Computed values

cubic BTO | WC | B<sub>0</sub> 174 GPa; vs experiment: bulk modulus 200 GPa (cubic perovskite)
rhombohedral HgSSe<sub>4</sub>Zn<sub>4</sub> in R3m, no. 160 | Stillinger-Weber (force field) | B<sub>0</sub> 65 GPa
trigonal Cu<sub>2</sub>MgPd<sub>3</sub> in P-3m1, no. 164 | PBEsol | B<sub>0</sub> 154 GPa
C15 Co<sub>2</sub>Nb | HSE12 | B<sub>0</sub> 249 GPa
Ti4Si2CN in P-3m1 | r2SCAN | B<sub>0</sub> 183 GPa
rhombohedral C<sub>4</sub>HfWZr<sub>2</sub> in R-3m, no. 166 | PET-MAD-S 1.6 (machine-learned potential) | B<sub>0</sub> 234 GPa
K2CdGeO4 in I-4 | MACE-MPA-0 (machine-learned potential) | B<sub>0</sub> 47 GPa
tetragonal Mo<sub>3</sub>Nb<sub>3</sub>Ni<sub>2</sub> in P4mm, no. 99 | HSE06 | B<sub>0</sub> 217 GPa